{"compound": "low-density non-crystalline InGaZnO4 (mass density 4.75 g/cm³)", "system": "Zn atom (bonded to 4 O at 1.87 to 2.10 Å), no defects, quench #2", "method": "r2SCAN", "remark": "such values missed their lab check; a learned potential made the glass", "⁶⁷Zn NMR quadrupolar coupling parameter C_Q [MHz]": 19.3, "electric field gradient asymmetry parameter": 0.88}